First-principles data

CaPtAl(10-10) in P-62m, hexagonal, film thickness 11.8 Å by PBEsol (remark: doubtful) -> average DOS within approximately ±0.2 eV of the Fermi level 0.488 states/eV per atom
Y₇Pd₂S₂(010) in Imm2, orthorhombic, film thickness 22.3 Å by HISS -> average DOS within approximately ±0.2 eV of the Fermi level 0.751 states/eV per atom
titanium ditelluride in P6₃mc, hexagonal by TM -> average DOS within approximately ±0.2 eV of the Fermi level 0.480 states/eV per atom
zirconium disilicide(100) in Cmcm, orthorhombic, film thickness 9.2 Å by HSE12s -> average DOS within approximately ±0.2 eV of the Fermi level 0.451 states/eV per atom
Sc₃Ru₂Al(101) in P4/mmm, tetragonal, film thickness 6.1 Å by r2SCAN (remark: doubtful) -> average DOS within approximately ±0.2 eV of the Fermi level 0.761 states/eV per atom
ScZr₂N₃, (10-10) thin film, ~11 Å slab cut parallel to {211} of the cubic parent structure, with O occupying the outermost N sites by HSE06 -> average DOS within approximately ±0.2 eV of the Fermi level 0.278 states/eV per atom
Pt6Ni2Al in C2/m, (100) surface, 8.1 Å film by r2SCAN+rVV10 -> average DOS within approximately ±0.2 eV of the Fermi level 0.737 states/eV per atom, spin polarization near EF -39.56 %, maximum local spin moment 1.182 Bohr magnetons
La₄YAu₅(110) in P4/mmm, tetragonal, film thickness 10.4 Å by r2SCAN -> average DOS within approximately ±0.2 eV of the Fermi level 0.840 states/eV per atom
TaPt₄(100) in I4/m, tetragonal, film thickness 12.5 Å by HSE06 -> average DOS within approximately ±0.2 eV of the Fermi level 0.463 states/eV per atom
ScTi₂N₂(010) in Immm, orthorhombic, film thickness 8.2 Å by LDA -> average DOS within approximately ±0.2 eV of the Fermi level 0.732 states/eV per atom
CoPt2Ge4 in C2/m, (110) surface, 9.5 Å film by HSE06 -> average DOS within approximately ±0.2 eV of the Fermi level 0.245 states/eV per atom
CaRuSn, (100) film, about 9 Å thick (on the ordered crystal's own axes) by HISS -> average DOS within approximately ±0.2 eV of the Fermi level 0.289 states/eV per atom